When a Tb contact to Cd₂SeTe(110) is calculated with r2SCAN, the interfacial energy is -2.29 J/m^2.

When a TiIr contact to α-Ga₂O₃(112̄0) is calculated with r2SCAN, the interfacial energy is -3.30 J/m^2.